Relaxed structures from a DFT study of Ga on Si's site near the interface of SiO2 on the polar faces of GaN

They can include metastable forms and reference structures, such as a clean host or a free molecule. Learned potentials proposed many of the starting structures, and made any amorphous part.

A periodic cell (Ga80H6N75O73Si32, net moment 1 μB), relaxed in HSE06:
266
Lattice="11.4786 0 0 -0.4415 11.4701 0 0.483 -0.349 25.1699" pbc="T T T"
N 2.287 8.851 0.406
N 8.442 7.208 0.493
N 4.571 11.115 0.599
N 9.357 4.189 0.685
N 6.23 4.881 0.725
N 3.201 5.735 0.695
N 0.097 6.486 0.697
N 5.396 8.008 0.67
N 1.868 0.466 0.811
N 0.984 3.473 0.829
N 10.689 9.571 0.8
N 7.696 10.348 0.828
N 10.286 1.195 0.89
N 7.172 1.926 0.884
N 4.087 2.725 0.949
Ga 1.859 7.067 1.239
Ga 10.233 7.743 1.234
Ga 4.051 9.344 1.197
Ga 3.692 0.888 1.335
Ga 11.098 4.745 1.344
Ga 7.991 5.438 1.251
Ga 4.975 6.2 1.35
Ga 7.178 8.545 1.31
Ga 1.009 10.094 1.284
Ga 6.739 0.115 1.375
Ga 8.95 2.438 1.42
Ga 2.737 3.998 1.416
Ga 0.539 1.706 1.472
Ga 5.856 3.188 1.509
Ga 9.429 10.893 1.471
N 8.023 5.501 3.24
N 1.863 7.05 3.221
N 10.213 7.781 3.217
N 4.057 9.319 3.192
N 0.986 10.077 3.248
N 6.721 0.126 3.329
N 3.642 0.897 3.307
N 2.731 3.982 3.346
N 11.109 4.729 3.299
N 4.952 6.257 3.286
N 7.156 8.539 3.26
N 0.546 1.683 3.391
N 8.916 2.444 3.369
N 5.836 3.197 3.421
N 9.379 10.85 3.392
Ga 1.874 0.384 3.938
Ga 9.337 4.243 3.947
Ga 3.183 5.775 3.922
Ga 0.081 6.53 3.875
Ga 8.471 7.266 3.92
Ga 5.378 8.049 3.895
Ga 2.31 8.82 3.897
Ga 10.703 9.546 3.915
Ga 4.508 11.084 3.926
Ga 10.25 1.174 3.998
Ga 7.158 1.908 3.996
Ga 4.049 2.686 3.978
Ga 0.963 3.479 3.973
Ga 6.278 5.004 3.965
Ga 7.6 10.316 3.957
N 0.072 6.531 5.844
N 1.847 0.393 5.889
N 10.237 1.163 5.94
N 7.136 1.925 5.933
N 4.039 2.7 5.924
N 0.953 3.468 5.903
N 9.322 4.243 5.898
N 6.256 5.013 5.912
N 3.189 5.766 5.866
N 8.459 7.281 5.883
N 5.379 8.047 5.86
N 2.301 8.829 5.855
N 10.692 9.561 5.865
N 7.587 10.321 5.914
N 4.501 11.097 5.88
Ga 6.703 0.136 6.54
Ga 3.612 0.898 6.519
Ga 0.535 1.679 6.541
Ga 8.905 2.448 6.536
Ga 5.816 3.226 6.537
Ga 2.71 3.997 6.525
Ga 11.101 4.74 6.497
Ga 1.855 7.032 6.459
Ga 10.22 7.801 6.516
Ga 4.071 9.316 6.519
Ga 0.959 10.087 6.521
Ga 9.368 10.826 6.525
Ga 8.006 5.513 6.572
Ga 4.936 6.283 6.566
Ga 7.129 8.54 6.555
N 11.087 4.73 8.434
N 1.864 7.025 8.38
N 6.699 0.148 8.492
N 3.602 0.908 8.464
N 0.527 1.678 8.494
N 8.894 2.442 8.472
N 5.801 3.244 8.486
N 2.678 4.009 8.464
N 7.979 5.513 8.533
N 4.93 6.291 8.541
N 10.2 7.815 8.481
N 7.114 8.539 8.523
N 4.073 9.323 8.47
N 0.941 10.099 8.485
N 9.374 10.811 8.48
Ga 4.009 2.73 9.037
Ga 0.096 6.529 8.97
Ga 2.284 8.796 9.019
Ga 1.849 0.408 9.137
Ga 10.219 1.147 9.068
Ga 7.119 1.957 9.101
Ga 0.925 3.476 9.135
Ga 9.326 4.233 9.099
Ga 7.598 10.331 9.1
Ga 4.482 11.11 9.101
Ga 6.215 5.001 9.233
Ga 3.154 5.772 9.152
Ga 8.447 7.284 9.184
Ga 5.354 8.066 9.239
Ga 10.691 9.561 9.186
N 0.129 6.532 10.845
N 3.954 2.765 10.931
N 2.273 8.784 10.901
N 10.195 1.11 10.981
N 7.098 1.976 11.047
N 9.312 4.229 11.029
N 7.621 10.34 11.021
N 1.88 0.432 11.126
N 0.858 3.471 11.119
N 3.156 5.767 11.1
N 4.469 11.142 11.073
N 8.447 7.275 11.17
N 6.17 4.98 11.261
N 5.326 8.119 11.276
N 10.73 9.529 11.33
Ga 6.713 0.167 11.596
Ga 3.669 1.024 11.607
Ga 8.894 2.436 11.622
Ga 11.054 4.845 11.582
Ga 0.454 1.645 11.684
Ga 5.684 3.127 11.72
Ga 1.813 7.053 11.697
Ga 10.287 7.62 11.674
Ga 3.883 9.414 11.72
Ga 9.347 10.846 11.71
Ga 2.657 3.992 11.757
Ga 7.985 5.45 11.787
Ga 7.156 8.614 11.82
Ga 1.125 10.079 11.755
Ga 4.846 6.304 11.921
O 10.656 6.019 13.093
O 2.495 10.011 13.137
O 4.943 2.129 13.216
H 2.643 3.849 13.286
O 6.825 0 13.366
O 11.597 1.074 13.395
O 9.172 2.29 13.401
O 8.218 5.286 13.578
O 7.51 9.027 13.577
O 4.746 6.461 13.777
O 8.969 11.176 13.847
Si 10.15 1.23 14.092
Si 7.393 10.525 14.153
Si 9.621 5.581 14.286
Si 5.023 2.382 14.826
Ga 2.685 9.649 14.928
O 6.059 3.639 15.013
O 10.2 4.343 15.137
O 2.831 7.71 15.135
O 4.379 10.104 15.136
Si 3.96 6.438 15.155
O 2.878 5.238 15.267
O 9.582 6.868 15.289
O 3.532 2.716 15.387
H 1.988 7.407 15.491
O 10.383 1.71 15.62
O 5.541 1.149 15.703
O 6.859 10.645 15.677
O 0.981 3.351 15.8
Si 2.513 3.819 15.969
Si 5.304 11.046 16.032
Si 10.868 3.204 16.065
O 7.416 5.77 16.124
O 1.342 9.726 16.085
Si 6.83 4.245 16.299
O 4.814 6.633 16.537
Si 8.541 6.91 16.514
O 7.948 3.226 16.85
O 8.163 8.463 16.829
O 10.403 9.896 16.926
Si 0.468 9.641 17.415
O 2.711 4.073 17.525
O 5.702 4.376 17.459
O 10.393 3.372 17.617
Si 8.977 9.616 17.647
O 4.861 10.819 17.575
Si 5.33 5.883 17.923
O 9.178 6.402 17.913
O 8.078 10.93 17.942
Si 8.873 3.186 18.195
O 0.588 8.18 18.176
O 0.949 10.796 18.463
O 6.65 6.435 18.729
Si 2.791 4.856 18.916
O 4.096 5.827 18.948
O 8.706 1.813 19.008
Si 5.086 -0.16 19.103
O 1.503 5.813 19.117
Si 8.183 5.967 19.122
O 9.426 9.158 19.137
O 4.07 1.113 19.203
O 8.374 4.359 19.208
Si 8.104 0.337 19.254
O 6.533 0.401 19.54
Si 1.028 7.319 19.497
Si 1.286 -0.134 19.99
O 2.968 3.65 19.95
O 4.131 10.02 19.977
O 2.302 8.077 20.137
O 1.726 1.408 20.184
Si 3.213 2.077 20.215
O 8.646 6.67 20.488
Si 9.561 10.094 20.463
O 10.809 11.104 20.47
O 11.284 7.121 20.571
O 8.289 11.072 20.557
Si 2.94 9.366 20.884
O 1.794 10.495 20.978
Si 9.863 7.359 21.31
O 4.041 2.159 21.59
O 9.681 8.945 21.57
O 5.31 0.003 22.369
O 3.247 8.876 22.407
Si 4.838 1.468 22.791
O 9.703 6.738 22.828
O 5.724 8.946 23.4
O 6.053 2.231 23.549
O 4.914 4.46 23.491
O 11.065 4.573 23.537
O 2.324 5.047 23.535
O 1.125 7.644 23.485
O 9.762 2.231 23.601
O 8.36 4.421 23.617
O 6.98 6.559 23.631
O 1.093 1.166 23.706
Si 2.301 8.691 23.735
O 7.771 -0.261 23.803
O 4.281 6.897 23.783
O 8.32 8.625 23.799
O 1.698 10.207 23.816
Ga 5.59 10.679 23.796
O 9.889 10.651 23.825
O 3.662 1.098 23.913
Ga 6.6 3.997 23.946
Ga 0.758 5.894 23.911
Si 8.536 7.04 23.918
Si 9.782 3.767 24.033
Ga 10.831 0.892 24.088
Si 3.772 5.375 24.07
Si 5.739 7.544 24.072
Si 2.307 0.287 24.223
Si 8.428 10.155 24.233
H 7.623 1.543 25.03
H 1.476 3.074 24.977
H 11.108 9.342 24.955
H 4.64 2.396 25.105

A periodic cell (Ga80H6N75O73Si32, charge +1), relaxed in HSE06:
266
Lattice="11.4786 0 0 -0.4415 11.4701 0 0.483 -0.349 25.1699" pbc="T T T"
N 2.291 8.848 0.413
N 8.446 7.203 0.496
N 4.575 11.113 0.602
N 9.362 4.186 0.693
N 6.232 4.879 0.733
N 3.204 5.733 0.704
N 0.101 6.484 0.705
N 5.398 8.005 0.676
N 1.873 0.463 0.818
N 0.988 3.472 0.837
N 10.694 9.567 0.808
N 7.7 10.345 0.834
N 10.29 1.191 0.894
N 7.176 1.924 0.888
N 4.09 2.724 0.956
Ga 7.994 5.435 1.249
Ga 1.863 7.065 1.242
Ga 10.236 7.739 1.234
Ga 4.054 9.342 1.196
Ga 3.696 0.885 1.332
Ga 11.101 4.743 1.346
Ga 7.182 8.541 1.307
Ga 1.014 10.091 1.284
Ga 6.743 0.112 1.371
Ga 8.954 2.434 1.419
Ga 2.741 3.997 1.42
Ga 4.978 6.198 1.352
Ga 0.543 1.703 1.471
Ga 5.86 3.186 1.508
Ga 9.433 10.891 1.471
N 8.028 5.499 3.245
N 1.867 7.048 3.233
N 10.218 7.779 3.226
N 4.06 9.317 3.2
N 6.726 0.124 3.333
N 3.646 0.895 3.311
N 11.114 4.728 3.309
N 4.955 6.255 3.295
N 7.16 8.537 3.263
N 0.991 10.075 3.256
N 0.551 1.681 3.396
N 8.921 2.441 3.373
N 5.841 3.194 3.425
N 2.736 3.982 3.357
N 9.383 10.849 3.397
Ga 1.879 0.384 3.934
Ga 9.34 4.241 3.943
Ga 3.186 5.775 3.924
Ga 0.086 6.529 3.876
Ga 8.474 7.264 3.916
Ga 5.383 8.049 3.889
Ga 2.314 8.818 3.9
Ga 10.707 9.546 3.912
Ga 4.514 11.083 3.922
Ga 10.255 1.173 3.995
Ga 7.163 1.904 3.993
Ga 4.056 2.682 3.973
Ga 0.966 3.475 3.969
Ga 6.284 5.001 3.959
Ga 7.604 10.315 3.952
N 1.853 0.393 5.894
N 10.243 1.162 5.945
N 7.142 1.923 5.937
N 4.046 2.696 5.926
N 0.956 3.464 5.907
N 9.327 4.24 5.902
N 6.263 5.01 5.913
N 3.192 5.766 5.883
N 0.078 6.531 5.862
N 8.461 7.28 5.888
N 5.385 8.049 5.863
N 2.304 8.827 5.874
N 10.696 9.562 5.871
N 7.591 10.321 5.918
N 4.507 11.096 5.884
Ga 6.708 0.135 6.537
Ga 3.618 0.896 6.514
Ga 0.539 1.676 6.539
Ga 8.909 2.445 6.532
Ga 5.823 3.224 6.53
Ga 2.715 3.987 6.51
Ga 11.103 4.733 6.488
Ga 4.95 6.283 6.549
Ga 1.859 7.032 6.466
Ga 10.219 7.804 6.505
Ga 7.134 8.542 6.549
Ga 4.081 9.319 6.511
Ga 0.96 10.093 6.514
Ga 9.371 10.827 6.52
Ga 8.013 5.51 6.565
N 11.089 4.724 8.437
N 1.867 7.026 8.423
N 6.704 0.148 8.497
N 3.609 0.904 8.467
N 0.533 1.68 8.502
N 8.9 2.439 8.475
N 5.808 3.244 8.487
N 2.683 3.994 8.459
N 7.988 5.511 8.536
N 4.951 6.292 8.537
N 10.197 7.82 8.484
N 7.115 8.542 8.525
N 4.082 9.329 8.475
N 0.942 10.11 8.494
N 9.38 10.81 8.483
Ga 0.063 6.52 8.933
Ga 4.021 2.72 9.03
Ga 2.297 8.836 8.983
Ga 1.859 0.42 9.146
Ga 10.224 1.145 9.068
Ga 7.126 1.956 9.098
Ga 0.928 3.472 9.134
Ga 9.327 4.226 9.096
Ga 3.197 5.735 9.087
Ga 7.604 10.333 9.099
Ga 4.492 11.117 9.106
Ga 6.23 4.995 9.227
Ga 8.442 7.286 9.178
Ga 5.361 8.069 9.236
Ga 10.691 9.566 9.182
N 0.107 6.536 10.845
N 3.96 2.774 10.926
N 2.275 8.802 10.907
N 10.203 1.107 10.983
N 7.101 1.978 11.049
N 9.317 4.231 11.03
N 7.629 10.34 11.022
N 1.898 0.442 11.144
N 0.863 3.479 11.128
N 3.18 5.754 11.089
N 4.469 11.143 11.085
Ga 1.849 7.03 11.233
N 8.442 7.274 11.168
N 6.171 4.982 11.268
N 5.321 8.123 11.28
N 10.739 9.523 11.356
Ga 6.722 0.167 11.597
Ga 3.692 1.042 11.639
Ga 8.899 2.432 11.623
Ga 11.047 4.833 11.601
Ga 0.455 1.644 11.693
Ga 5.691 3.125 11.721
Ga 10.259 7.63 11.692
Ga 3.899 9.426 11.749
Ga 9.347 10.849 11.732
Ga 2.662 3.969 11.761
Ga 7.988 5.448 11.786
Ga 7.157 8.621 11.822
Ga 1.114 10.108 11.777
Ga 4.874 6.312 11.931
O 10.683 6.058 13.094
O 2.475 9.939 13.146
O 4.918 2.107 13.205
H 2.667 3.901 13.291
O 6.826 -0.003 13.364
O 11.599 1.056 13.397
O 9.183 2.29 13.398
O 8.248 5.296 13.569
O 7.512 9.024 13.576
O 4.678 6.498 13.766
O 8.967 11.174 13.843
Si 10.152 1.227 14.098
Si 7.389 10.521 14.158
Si 9.642 5.597 14.292
Si 5.016 2.378 14.822
O 6.051 3.642 14.979
Ga 2.683 9.656 14.958
O 10.233 4.347 15.111
O 2.773 7.699 15.124
O 4.375 10.122 15.111
Si 3.922 6.441 15.164
O 2.865 5.223 15.266
O 9.59 6.877 15.293
O 3.526 2.709 15.379
O 10.377 1.711 15.621
O 5.549 1.153 15.696
H 2.01 7.481 15.673
O 6.849 10.638 15.677
O 0.983 3.331 15.806
Si 2.51 3.805 15.983
Si 5.297 11.05 16.033
Si 10.868 3.205 16.067
O 7.404 5.784 16.092
O 1.338 9.727 16.1
Si 6.819 4.257 16.272
O 4.782 6.648 16.534
Si 8.531 6.915 16.51
O 7.94 3.243 16.825
O 8.157 8.467 16.821
O 10.397 9.896 16.919
O 5.682 4.388 17.422
Si 0.455 9.643 17.43
O 2.711 4.065 17.532
O 10.376 3.387 17.607
Si 8.972 9.619 17.645
O 4.831 10.818 17.565
Si 5.313 5.886 17.916
O 9.162 6.395 17.904
O 8.068 10.93 17.931
Si 8.853 3.192 18.181
O 0.586 8.174 18.17
O 0.931 10.796 18.476
O 6.637 6.437 18.71
Si 2.781 4.851 18.926
O 4.087 5.821 18.947
O 8.688 1.815 18.983
Si 5.069 -0.16 19.101
O 1.493 5.811 19.113
Si 8.167 5.966 19.117
O 9.426 9.165 19.133
Si 8.092 0.339 19.242
O 4.055 1.113 19.205
O 8.348 4.357 19.198
O 6.52 0.398 19.521
Si 1.019 7.316 19.499
Si 1.274 -0.135 20.007
O 2.956 3.648 19.96
O 4.119 10.018 19.972
O 2.293 8.073 20.136
O 1.717 1.405 20.2
Si 3.204 2.075 20.226
O 8.632 6.669 20.48
Si 9.548 10.097 20.465
O 8.277 11.078 20.546
O 10.799 11.104 20.488
O 11.271 7.125 20.566
Si 2.933 9.361 20.885
O 1.786 10.488 20.986
Si 9.847 7.359 21.306
O 4.04 2.158 21.596
O 9.654 8.943 21.568
O 5.315 0.004 22.367
O 3.246 8.87 22.406
Si 4.842 1.467 22.794
O 9.695 6.732 22.822
O 5.722 8.943 23.406
O 4.915 4.458 23.5
O 11.066 4.573 23.545
O 2.325 5.039 23.546
O 1.126 7.641 23.493
O 6.055 2.229 23.555
O 9.762 2.228 23.611
O 8.364 4.424 23.63
O 6.978 6.553 23.637
O 1.097 1.163 23.715
Si 2.304 8.686 23.736
O 7.775 -0.264 23.811
O 4.278 6.896 23.792
O 8.318 8.618 23.81
O 1.704 10.202 23.825
O 9.894 10.644 23.833
Ga 5.594 10.677 23.792
O 3.669 1.092 23.92
Ga 6.602 3.995 23.947
Ga 0.761 5.891 23.914
Si 8.535 7.032 23.919
Si 9.786 3.765 24.038
Ga 10.833 0.887 24.087
Si 3.773 5.372 24.076
Si 5.738 7.541 24.075
Si 2.312 0.283 24.226
Si 8.431 10.15 24.236
H 7.627 1.542 25.034
H 1.481 3.075 24.985
H 11.113 9.339 24.963
H 4.642 2.397 25.111
